At the PBEsol level, TaSi7C8 [Cm] shows a density of states within about 0.4 eV of the Fermi level of 0.168 states/eV per atom.
According to PBEsol, LaIrAl2 [R3m] has a density of states within about 0.4 eV of the Fermi level of 0.663 states/eV per atom.
At the PBEsol level, Y3ScPd8Cu4 [Immm] shows a density of states within about 0.4 eV of the Fermi level of 0.313 states/eV per atom and an energy of mixing from ScPd2Cu and YPd2Cu in the I4/mmm structure of 3.892 meV/atom.
According to HISS, an As-on-P substitution in La3Rh9P2 [P-3m1] (site fraction 1/4) has a density of states within about 0.4 eV of the Fermi level of 0.451 states/eV per atom.
At the BLYP level, Cu3Ag3Sn2 [Pmm2] shows a density of states within about 0.4 eV of the Fermi level of 0.257 states/eV per atom.
At the N12 level, an In-on-Co substitution in Co2ZrSi2 [I4/mmm] (25% In doping) shows a density of states within about 0.4 eV of the Fermi level of 0.559 states/eV per atom.
At the MS1 level, Zr6O3N [R3] shows a density of states within about 0.4 eV of the Fermi level of 0.385 states/eV per atom.
According to HSE06, a Cu-on-Ta substitution (12-fold site) in Ta3B2 [P4/mbm] (16.7% Cu doping) has a density of states within about 0.4 eV of the Fermi level of 0.184 states/eV per atom.
At the HISS+SOC level, TaNb2VN4 [P-6m2] (remark: doubtful: the average over energy may be far from the value at the Fermi level itself, and can even change the other way) shows a density of states within about 0.4 eV of the Fermi level of 0.041 states/eV per atom.
At the HSE06 level, a neutral Fe vacancy in Be12Fe [I4/mmm] (52-atom cell) shows a density of states within about 0.4 eV of the Fermi level of 0.138 states/eV per atom.
At the rev-vdW-DF2 level, an Y-on-Ca substitution in ordered Ba0.5Ca0.5 [R-3m] (site fraction 1/16) shows a density of states within about 0.4 eV of the Fermi level of 1.401 states/eV per atom.
At the r2SCAN level, the neutral Co vacancy in Co2Ga2Sn [P-3m1] (simulation box of 30 atoms) shows a density of states within about 0.4 eV of the Fermi level of 0.640 states/eV per atom.
According to MS-B86bl, Cu7Zn2Ga2 [Imm2] has a density of states within about 0.4 eV of the Fermi level of 0.270 states/eV per atom.
At the PBEsol level, a Rh-on-Co substitution in TiIrCo4 [F-43m] (site fraction 1/16) shows a density of states within about 0.4 eV of the Fermi level of 1.271 states/eV per atom, a spin polarisation near the Fermi level of -49.14 %, a net spin moment of the cell of 22.9 μB and a largest spin moment on one atom of 1.536 μB.
According to r2SCAN+D3(BJ)-ATM, the neutral Ta vacancy (14-fold site) in Ta8W [I4/mmm] (simulation box of 27 atoms) has a density of states within about 0.4 eV of the Fermi level of 1.157 states/eV per atom.
At the optPBE-vdW level, Ti3Pd5 [P4/mmm] shows a density of states within about 0.4 eV of the Fermi level of 0.831 states/eV per atom.
According to r2SCAN, an Ir-on-Rh substitution in Mg3Rh3In [R-3m] (site fraction 1/12) has a density of states within about 0.4 eV of the Fermi level of 0.285 states/eV per atom.
At the r2SCAN level, a neutral Co-on-Y antisite defect in YCoBN [P4/nmm] (simulation box of 32 atoms) shows a density of states within about 0.4 eV of the Fermi level of 0.351 states/eV per atom, a spin polarisation near the Fermi level of -39.33 %, a net spin moment of the cell of 4.034 μB and a largest spin moment on one atom of 2.186 μB.
At the rev-vdW-DF2 level, a Cl-on-Se substitution in HfTaS2Se2 [P-3m1] (site fraction 1/8) shows a density of states within about 0.4 eV of the Fermi level of 0.329 states/eV per atom.
At the r2SCAN+rVV10 level, Sr2CaLaIr [P4/mmm] shows a density of states within about 0.4 eV of the Fermi level of 0.734 states/eV per atom.
At the MVS level, LaCuO3 [R-3c] shows a density of states within about 0.4 eV of the Fermi level of 0.250 states/eV per atom.
At the r2SCAN level, a Zn-on-Mg substitution in ordered MgIn4.5Ga0.5 [P4/mmm] (site fraction 1/4) shows a density of states within about 0.4 eV of the Fermi level of 0.386 states/eV per atom.
At the rVV10 level, Br substituting for S in HfTaSSe3 [P3m1] (1 in 4) (remark: doubtful: the average over energy may be far from the value at the Fermi level itself, and can even change the other way) shows a density of states within about 0.4 eV of the Fermi level of 0.337 states/eV per atom.
At the r2SCAN level, a neutral Ni-on-Zr antisite defect in ZrNi5As [P4/mmm] (simulation box of 28 atoms) shows a density of states within about 0.4 eV of the Fermi level of 0.509 states/eV per atom, a spin polarisation near the Fermi level of -18.94 %, a net spin moment of the cell of 1.103 μB and a largest spin moment on one atom of 0.843 μB.
According to HISS, a Ga-on-Sb substitution (site 3 of 3) in La2Ir3AgSb4 [C222] (site fraction 1/12) has a density of states within about 0.4 eV of the Fermi level of 0.351 states/eV per atom.
At the PBEsol level, Hf2CoAl8 [Cmmm] shows a density of states within about 0.4 eV of the Fermi level of 0.374 states/eV per atom.
According to r2SCAN+D3(BJ), Ir5Cu2 [Immm] has a density of states within about 0.4 eV of the Fermi level of 0.893 states/eV per atom.
At the optB88-vdW level, CaPd2GeSi [P4/nmm] shows a density of states within about 0.4 eV of the Fermi level of 0.480 states/eV per atom.
At the PBEsol level, a Ni-on-Zn substitution in Sr3Pt7Zn2 [C2/m] (site fraction 1/6) shows a density of states within about 0.4 eV of the Fermi level of 0.533 states/eV per atom.
According to r2SCAN, Li2SrAg2P2 [R-3m] has a density of states within about 0.4 eV of the Fermi level of 0.075 states/eV per atom.
According to HSE06, a Zn-on-Co substitution in LaIrCoSi2 [I-4m2] (site fraction 1/5) has a density of states within about 0.4 eV of the Fermi level of 0.291 states/eV per atom.
At the HSE06 level, a C-on-N substitution (next to 3 Ta and 3 Ti) in Ti3TaAl2N2 [P3m1] (site fraction 1/8) shows a density of states within about 0.4 eV of the Fermi level of 0.320 states/eV per atom.